Calculated properties

r2SCAN predicts that double perovskite Eu2HoTaO6 has a mean Bader charge (Eu) of 1.62 e, a mean Bader charge (Ho) of 2.14 e, a mean Bader charge (Ta) of 2.95 e and a mean Bader charge (O) of -1.39 e.
r2SCAN gives Ni21Ge2B6 [Fm-3m] a mean Bader charge (Ni) of 0.05 e, a mean Bader charge (Ge) of 0.32 e and a mean Bader charge (B) of -0.29 e.
r2SCAN+rVV10 gives K2CdSb2 [C2/m, #12] a mean Bader charge (K) of 0.75 e, a mean Bader charge (Cd) of 0.15 e and a mean Bader charge (Sb) of -0.83 e.
r2SCAN+U+rVV10 predicts that HgMnI2 [R-3m, #166] has a mean Bader charge (Hg) of -0.01 e, a mean Bader charge (Mn) of 1.20 e and a mean Bader charge (I) of -0.60 e.